* Ca$_{3}$Y$_{2}$Sb$_{4}$ (No. 14): r²SCAN D$_{calc}$ 4.84 g/cm3, energy above the convex hull of competing phases 35 meV atom⁻¹, energy of cohesion 4.02 eV/atom
* Cd$_{2}$CoO$_{4}$ (No. 227): r²SCAN+U shear elastic modulus 47 GPa, E 128 GPa